DFT results

Calculations on dicarbonyl(methylcyclopentadienyl)(nitrosyl)molybdenum adsorbed on a full inhibitor layer of (dimethylamino)trimethylsilane (bound by SiMe3(NMe2) + H* → SiC3H9* + C2H7N; 2.8 per nm²), less one molecule per cell, on amorphous SiO2 surface with an OH density of 4.1 nm⁻² (supercell area of 1.45 nm²) with transition-state theory on optB88-vdW//r2SCAN+rVV10 (remark: not checked against measurements; one patch of a glass that a learned potential made; the slab has a lower form; with estimated vibrations) yield a Arrhenius activation energy of molecular desorption (250 °C) of 0.84 eV, a log10 of the rate constant of molecular desorption in s⁻¹ (150 °C) of 7.9, a log10 of the rate constant of molecular desorption in s⁻¹ (250 °C) of 9.8 and a log10 of the rate constant of molecular desorption in s⁻¹ (350 °C) of 11.1. With transition-state theory on optB88-vdW//r2SCAN+rVV10, we obtain for the reaction Hf(NMe2)4 → Hf(NMe2)3* + NMe2* (Hf(NMe2)4 = tetrakis(dimethylamido)hafnium) at a full inhibitor layer of acetone (bound by acetone → C3H5O* + ½ H2; 4.7 per nm²), less one molecule per cell, on clean (110) facet of W (cell footprint 1.48 nm², gas pressure set to 10 Pa) (remark: not checked against measurements; from a constrained structure, not a true saddle; the product can fall back, so it assumes a further step that takes 1 s; with estimated vibrations) a log10 of the net rate per site in s⁻¹, ignoring competing reactions (150 °C) of -12.0, a log10 of the net rate per site in s⁻¹, ignoring competing reactions (250 °C) of -13.5 and a log10 of the net rate per site in s⁻¹, ignoring competing reactions (350 °C) of -14.5. Calculations on the reaction [C4H10Si]* + Ru(tmm)(CO)3 → [C4H10Si]Ru(tmm)(CO)2* + CO (Ru(tmm)(CO)3 = tricarbonyl(trimethylenemethane)ruthenium) at a full inhibitor layer of butylsilane (bound by SiH3(nBu) → SiC4H10* + H2; 6.3 per nm²), less one molecule per cell, on clean (0001) facet of Ru (cell footprint 1.57 nm², gas pressure set to 10 Pa) with transition-state theory on rev-vdW-DF2//r2SCAN+rVV10 (remark: not checked against measurements; a structure isn't fully relaxed; from a constrained structure, not a true saddle; the reference layer relaxed to a lower form; with estimated vibrations) yield a log10 of the rate constant of the reaction from the adsorbed state in s⁻¹ (250 °C) of -52.7. With transition-state theory on rev-vdW-DF2//r2SCAN+rVV10, we obtain for H2 adsorbed on a full inhibitor layer of octylphosphonic acid (bound by OctPO3H2 → PC8H18O3* + ½ H2; 5.0 per nm²) on TiN (100), bare (cell footprint 1.78 nm², gas pressure set to 10 Pa) (remark: r2SCAN+rVV10 missed its lab check on layers' densities and losses) a log10 of the equilibrium fractional coverage by the intact molecule, ignoring reactions (250 °C) of -10.0. Calculations on the reaction N-H* + RuO4 → N-RuO3(OH)* (with one of the surface's N pulled off it and onto the Ru in the product's settled form) on aminated monoclinic HfO2(001) surface with 3.8 NH2 and 3.8 OH groups per nm² (all in bridging sites) (cell footprint 1.06 nm², gas pressure set to 10 Pa) with transition-state theory on rev-vdW-DF2//r2SCAN+rVV10 (remark: this method missed its lab check on sticking probabilities; the slab has a lower form) yield a log10 of the reverse rate constant in s⁻¹ (250 °C) of -1.0. Calculations on the reaction butanal → butanal* (bound by its C and its O, with one of the surface's OH pulled off it and onto the C in the product's settled form) on amorphous Al2O3 surface with an OH density of 7.2 nm⁻² (cell footprint 1.11 nm², gas pressure set to 10 Pa) with transition-state theory on r2SCAN+rVV10 (remark: this method missed its lab check on sticking probabilities; one patch of a glass that a learned potential made; the slab has a lower form) yield a log10 of the reverse rate constant in s⁻¹ (250 °C) of 1.5. Calculations on the reaction Ru(tmm)(CO)3 → Ru(tmm)(CO)2* + CO (Ru(tmm)(CO)3 = tricarbonyl(trimethylenemethane)ruthenium) at a full inhibitor layer of acetic acid (bound by AcOH + OH* → C2H3O2* + H2O; 4.1 per nm²), less one molecule per cell, on amorphous MoO3 with an OH density of 4.1 nm⁻², as a model of native Mo oxide (cell footprint 1.46 nm², gas pressure set to 10 Pa) with transition-state theory on optB88-vdW//r2SCAN+rVV10 (remark: not checked against measurements; a structure isn't fully relaxed; from a constrained structure, not a true saddle; one patch of a glass that a learned potential made; the reference layer relaxed to a lower form; with estimated vibrations) yield a log10 of the rate constant of the reaction from the adsorbed state in s⁻¹ (250 °C) of -2.1. Calculations on the reaction MoCl5 → MoCl4* + Cl* at a full inhibitor layer of acetylacetone (enol) (bound by Hacac + OH* → C5H7O2* + H2O; 2.5 per nm²) on disordered RuO2 layer on Ru(0001), with 3.8 OH per nm² (a model of ruthenium's native oxide) (supercell area of 1.57 nm²) with r2SCAN+rVV10 (remark: one patch of a glass that a learned potential made) yield a Bader charge of the reacting Ru atom at the transition state of 1.33 e, a Bader charge of the reacting Mo atom at the transition state of 2.21 e and a Bader charge of the reacting Cl atom at the transition state of -0.45 e. Calculations on the reaction O-H* + Hf(MeCp)2Me(OMe) → O-Hf(MeCp)2(OMe)* + CH4 (Hf(MeCp)2Me(OMe) = methoxo(methyl)bis(methylcyclopentadienyl)hafnium) on amorphous Si2N2O surface terminated with 1.7 NH2, 3.4 OH and 3.4 NH groups per nm² (cell footprint 1.18 nm², gas pressure set to 10 Pa) with transition-state theory on rev-vdW-DF2//r2SCAN+rVV10 (remark: this method missed its lab check on sticking probabilities; its edge-sharing tetrahedra may be unusually reactive; one patch of a glass that a learned potential made; the slab has a lower form; with estimated vibrations) yield a log10 of the net rate per site in s⁻¹, ignoring competing reactions (150 °C) of -3.7, a log10 of the net rate per site in s⁻¹, ignoring competing reactions (250 °C) of -3.8, a log10 of the net rate per site in s⁻¹, ignoring competing reactions (350 °C) of -3.9 and a log10 of the net rate per site in s⁻¹, ignoring competing reactions (450 °C) of -4.0. Calculations on the reaction AlCl3 → AlCl2* + Cl* at a full inhibitor layer of (dimethylamino)trimethylsilane (bound by SiMe3(NMe2) → SiC5H14N* + ½ H2; 2.0 per nm²) on clean (110) facet of Mo (supercell area of 1.54 nm²) with optB88-vdW//r2SCAN+rVV10 (remark: not checked against measurements; other bonds change too; the inhibitors move aside, over an unknown barrier) yield a reaction energy (from the separated reactants to the adsorbed products) of -2.72 eV. With transition-state theory on r2SCAN+rVV10, we obtain for the reaction N-H* + HfCl4 → N-HfCl3* + HCl at a full inhibitor layer of pinacolborane (bound by HBpin + H* → BC6H12O2* + H2; 1.7 per nm²), less one molecule per cell, on a-Si3N4 surface bearing 4.3 NH2 groups and 4.3 NH groups per nm² (cell footprint 1.16 nm², gas pressure set to 10 Pa) (remark: not checked against measurements; its edge-sharing tetrahedra may be unusually reactive; one patch of a glass that a learned potential made; the slab has a lower form; with estimated vibrations) a log10 of the net rate per site in s⁻¹, ignoring competing reactions (150 °C) of 2.0, a log10 of the net rate per site in s⁻¹, ignoring competing reactions (250 °C) of 4.0 and a log10 of the net rate per site in s⁻¹, ignoring competing reactions (350 °C) of 4.1. With r2SCAN+rVV10, we obtain for the reaction [C6H5N]H* + SiH2(NEt2)2 → [C6H5N]SiH2(NEt2)* + HNEt2 (SiH2(NEt2)2 = bis(diethylamino)silane) at a full inhibitor layer of aniline (bound by aniline → C6H6N* + ½ H2; 5.4 per nm²), less one molecule per cell, on bare Cu(111) (1.48 nm² cell) (remark: an unconfirmed saddle) a reacting H-N distance at the transition state (shorter of two) of 1.19 Å, a reacting H-N distance at the transition state (longer of two) of 1.40 Å, a reacting Si-N distance at the transition state (shorter of two) of 1.82 Å and a reacting Si-N distance at the transition state (longer of two) of 3.17 Å.